PBEsol run on In2Al3P2As3 (Imm2), (100) surface, 8.1 Å film finished: ionization potential (IP) = 5.15 eV